First-principles data

formula & space group & system & theory & remark & result \\
\hline
F_i in a-Ga-Zn-O (Ga:Zn = 1:2) & - & mean of the values at the individual sites & HISS + transition-state theory with r²SCAN prefactors & a learned potential made the glass; not checked against measurements; a lower hop is often missed; one hop doesn't show how mobile it is & log10 of the lowest-barrier hop's rate per second (charge -1, F moves to another place, at 100 °C) 0.5; log10 of the lowest-barrier hop's rate per second (charge -1, F moves to another place, at 250 °C) 4.1; log10 of the lowest-barrier hop's rate per second (charge -1, F moves to another place, at 400 °C) 6.1 \\
CH$_3$C(CH$_2$)NH$_2$ adsorbate on Pt(111) & - & - & optB88-vdW//rev-vdW-DF2 & the same calculation in rev-vdW-DF2 missed its lab check on binding energies & harmonic free energy of adsorption at 10 Pa (200 °C) -0.49 eV; harmonic free energy of adsorption at 10 Pa (300 °C) -0.19 eV; harmonic free energy of adsorption at 10 Pa (400 °C) 0.12 eV \\
hydroxylated monoclinic HfO2(001), with 7.6 bridging OH per nm² & - & gain peak (mostly the O-H stretch of OH bonded to two Hf; the lower in wavenumber of 2 such) in the infrared difference spectrum (after less before, reacting groups only, field normal to the surface, 20 cm-1 line width) of the step O-H* + O-MoO2Cl* → (O)2MoO2* + HCl (earlier: MoO2Cl2 binds at O-H and loses Cl as HCl), 1.1 nm² cell & r²SCAN+rVV10 & such values missed their lab check in r2SCAN+rVV10; the product may have lower forms & harmonic wavenumber 3807 cm-1 \\
exchange reaction SiF$_4$(g) + SiH$_2$Cl$_2$(g) → SiHF$_3$(g) + SiHCl$_2$F(g) & - & - & ωB97X-D3(BJ) & - & activation entropy at 298 K and 1 bar (from separated reactants, singlet path) -152.5 J/(mol K); zero-point contribution to the activation enthalpy (from separated reactants, singlet path) 4.6 kJ/mol \\
the gas-phase oxidative addition Ru(CH2CHCH2)2 + SiH2Cl2 → Ru(CH2CHCH2)2(SiH2Cl)Cl & - & - & PW6B95-D3(BJ)//ωB97X-D3(BJ) & the same calculation in ωB97M-V missed its lab check on activation energies & transition-state enthalpy at 298 K (relative to the separated reactants, singlet path, step 2 of 2) -52.3 kJ/mol \\
[Ti(H$_2$PO$_4$)(H$_3$PO$_4$)(OH)(H$_2$O)$_3$]2+ in water & - & octahedral, singlet, ligand bound by 2 phosphoryl O, protonated at phosphoryl O ×5; ligand, in any protonation state: phosphate & B3LYP-D4/C-PCM with 12 explicit outer waters & - & mean bond length from Ti to the ligand's phosphoryl O 1.909 Å; mean bond length from Ti to hydroxide 1.744 Å; mean bond length from Ti to water 2.102 Å; number of hydrogen bonds donated to the outer waters 10; number of hydrogen bonds accepted from the outer waters 3 \\
amorphous Ga-Zn-O with Ga:Zn = 1:1 & - & Zn atom (bonded to 4 O; 2.43 Å from the defect) at interstitial H (charge +1; as a hydroxyl; nearest metals Zn at 2.4 Å, Ga at 2.4 Å, Zn at 2.4 Å, Ga at 2.6 Å and Zn at 3.0 Å) & r²SCAN & such values missed their lab check; a learned potential made the glass & quadrupole coupling C_Q of ⁶⁷Zn 31.7 MHz; field-gradient asymmetry η 0.32 \\
gallium phosphide (GaP) & No. 216 & nickel interstitial at the Ga-core 30-degree Shockley partial, Burgers vector 1/6⟨112⟩, line along ⟨110⟩, glide plane (111), core structure: glide set, with its core atoms paired along the line, one defect per 15.4 Å of line & r²SCAN & this method missed its lab check in Si & binding energy to the dislocation (positive if they attract, Fermi level 0.42 eV above the valence band) 0.76 eV; binding energy to the dislocation (positive if they attract, Fermi level 1.47 eV above the valence band) 0.61 eV \\
amorphous In-Ga-Zn oxide (In:Ga:Zn = 3:1:1) & - & O atom (bonded to 2 In, 1 Ga and 1 Zn at 1.89 to 2.39 Å), defect-free, quenched sample 5 & r²SCAN & such values missed their lab check; a learned potential made the glass & quadrupole coupling C_Q of ¹⁷O 4.40 MHz; field-gradient asymmetry η 0.28 \\
Ru(CH3)Cp(CO)2 adsorbed on Ru(0001) precovered with 10.1 O per nm² & - & 1.59 nm² surface supercell & RPBE//rev-vdW-DF2 & the same calculation in rev-vdW-DF2 missed its lab check on clean surfaces; it may split as it lands & change in adsorption energy from the clean surface (positive if weaker) 1.88 eV \\
cyclo-C(CH₃)(NCH₃)N(CH₃)SiH adsorbed on Ni(111) & - & - & r²SCAN+rVV10//rev-vdW-DF2 & the same calculation in rev-vdW-DF2 missed its lab check; some starts fell apart, so it may be short-lived & formation energy (against CH4(g), NH3(g), SiH4(g) and H2(g)) 3.16 eV \\
Al3Ti & I4/mmm & free-standing 2.28 nm thick (112) film, D022 structure, 10 atomic layers, 300 K, current along [11-1], by projection on atomic spheres & r²SCAN & magnetic here, unlike the bulk, perhaps spuriously; functionals differ widely on its moments & share of the ballistic conductance (layer 1 from the top, Al/Ti) 12.9 %; share of the ballistic conductance (layer 2 from the top, Al/Ti) 9.2 %; share of the ballistic conductance (layer 3 from the top, Al/Ti) 9.0 %; share of the ballistic conductance (layer 4 from the top, Al/Ti) 9.1 %; share of the ballistic conductance (layer 5 from the top, Al/Ti) 9.7 % \\
gaseous Ti(OMe)4(OMe2) & - & name: (dimethyl ether)tetramethoxotitanium & ωB97X-D3(BJ) & - & Hirshfeld charge on the Ti atom 0.60 e; least positive Hirshfeld charge on one methoxo ligand -0.21 e; most positive Hirshfeld charge on one methoxo ligand -0.17 e; Hirshfeld charge on the dimethyl ether ligand 0.17 e \\
(2×1) Si$_{0.5}$Ge$_{0.5}$(100) with one fluorine atom chemisorbed on each atom of the surface dimers & - & etch step (*Ge)(*Si)GeF2 + HF(g) → (*Ge)GeF3 + *SiH (HF breaking the Ge-Si back bond; once the site has reacted with 1 F2), at the Ge that loses its 2.40 Å bond, starting from F at 1.72 and 1.78 Å, Si at 2.40 Å and Ge at 2.43 Å, 1.22 nm² surface cell & HSE06-D3(BJ)//r²SCAN+rVV10 & r2SCAN+rVV10 missed its lab check on barriers; one random arrangement of the alloy & activation barrier (from the adsorbed state) 2.08 eV; transition-state energy (relative to the separated reactants) 1.66 eV; reverse barrier 1.70 eV \\
β-silicon carbide & - & point defect Cr$_{Si}$, 3C polytype, charge 0, spin 1, about Td symmetry, nucleus: C with 3 Si at 1.88 Å and 1 Cr at 1.95 Å, 1.95 Å from the atom with the most spin, mean of 4 alike & r²SCAN on HSE06 geometries & - & net spin on the atom (in its Voronoi cell) -0.043 electrons \\
uncovered (111) face of rhodium & - & surface Rh atom (bonded to 9 Rh, and to N of the adsorbate; 0.1 Å above the adsorbate-free surface's top heavy atom; one of 2 alike) beside the adsorbed product of the step NMe2* → MeN=CH2* + H* (earlier: NMe2 is adsorbed alone), adsorbed at a surface density of 1.01 × 10¹⁴ per cm² & r²SCAN+rVV10 & the product may have lower forms & shortest bond length Rh-Rh 2.63 Å; longest bond length Rh-Rh 2.73 Å; bond length Rh-N (to the adsorbate) 2.06 Å \\
Al_2 cluster on the clean RuO$_2$(110) surface & - & - & GGA-PBEsol & the slab's magnetism may be an artefact; the same calculation in r2SCAN+rVV10 missed its lab check; reactions weren't searched for, so a lower one may exist & energy of a form that breaks surface bonds, relative to the lowest intact form -0.50 eV \\
gas-phase dissociative electron attachment e⁻ + GaCl2(iPr-amd) → GaCl(iPr-amd) + Cl⁻ & - & iPr-amd: N,N'-diisopropylacetamidinato & ωB97M-V//ωB97X-D3(BJ) & not checked against measurements & thermochemical threshold energy at 0 K 0.98 eV \\
amorphous In-Zn oxide (In:Zn = 2:1) & - & Zn atom (bonded to 4 O at 1.90 to 1.99 Å), defect-free, quenched sample 7 & HSE06 on r²SCAN geometries & such values missed their lab check; a learned potential made the glass & quadrupole coupling C_Q of ⁶⁷Zn 19.7 MHz \\
HCO adsorbed on Si/Ti-terminated Ti5Si3(0001) & - & - & optB88-vdW//rev-vdW-DF2 & the same calculation in rev-vdW-DF2 missed its lab check; the program warned about an electronic state & formation energy (against CH4(g), H2O(g) and H2(g)) -0.68 eV \\
ordered Hf$_{0.5}$Zr$_{0.5}$O$_2$ & No. 7 & La$_{Hf}$-Y$_{Zr}$ pair, polar orthorhombic phase, Hf and Zr in alternate (001) planes, charge -1, spin 1/2, about C1 symmetry, nucleus: Hf with 7 O at 2.07 to 2.20 Å, 2.13 Å from the atom with the most spin & HSE & this charge is never the stable one; the defect's images may have set the spin's place & net spin on the atom (in its Voronoi cell) -0.007 electrons; net p spin on the atom (in its PAW sphere) -0.001 electrons; net d spin on the atom (in its PAW sphere) -0.007 electrons \\
the gas-phase ligand exchange WH2Cp2 + BCl3 → WHCp2Cl + BHCl2 & - & - & transition-state theory with Eckart tunneling on PW6B95-D3(BJ)//ωB97X-D3(BJ) & not checked against measurements & log10 of the rate constant in cm³ molecule⁻¹ s⁻¹ (100 °C, high-pressure limit) -21.3; log10 of the rate constant in cm³ molecule⁻¹ s⁻¹ (200 °C, high-pressure limit) -20.0; log10 of the rate constant in cm³ molecule⁻¹ s⁻¹ (300 °C, high-pressure limit) -19.2; log10 of the rate constant in cm³ molecule⁻¹ s⁻¹ (400 °C, high-pressure limit) -18.6 \\
ZrN & Fm-3m & cleavage on the (110) plane, cut between atomic planes 1.62 Å apart, with Zr and N outermost on both sides & r²SCAN & r2SCAN probably overstates the clean faces' magnetism & largest atomic magnetic moment (at a rigid opening of 1.9 Å) 0.17 μB; largest atomic magnetic moment (at a rigid opening of 2.6 Å) 0.22 μB; largest atomic magnetic moment (at a rigid opening of 3.6 Å) 0.24 μB; largest atomic magnetic moment (rigidly separated, far apart) 0.25 μB \\
amorphous In-Ga-O with In:Ga = 1:5 & - & O atom (bonded to 3 Ga; 2.72 Å from the defect) at interstitial H (charge +1; as a hydroxyl; nearest metals Ga at 2.4 Å, Ga at 2.5 Å, Ga at 2.6 Å, In at 2.8 Å and Ga at 2.8 Å) & r²SCAN & such values missed their lab check; a learned potential made the glass & quadrupole coupling C_Q of ¹⁷O 5.73 MHz; field-gradient asymmetry η 0.34 \\